Formula  Space group  Theory  Density [g/cm³]  Cohesive energy [eV/atom]  States at Fermi level [per eV per atom]
V5Ge3  I4/mcm  DFT (r2SCAN)  7.08  4.78  0.35